{"formula": "interstitial N at the Σ7 (321)[-111] symmetric tilt grain boundary in CsCl-type RuAl", "case": "most stable site, one solute atom per 1.00 nm²", "xc": "DFT-r2SCAN", "r_min(N–Al) measured from the solute [Å]": 1.98, "r_min(N–Ru) measured from the solute [Å]": 2.01, "net atomic charge of the N solute (Bader) [e]": -1.60, "Voronoi volume VV of solute N [Å³]": 8.2}